{"formula": "CdZn5S4Se2", "sg": "P3m1", "case": "on the lattice of MgZn5S4Se2", "xc": "r²SCAN", "low-frequency dielectric constant": 8.9}
{"formula": "ZnIn2SnO6", "sg": "R3", "case": "+1.2% uniaxial strain along [0001]", "xc": "GGA-PBEsol", "remark": "doubtful", "low-frequency dielectric constant": 14.6}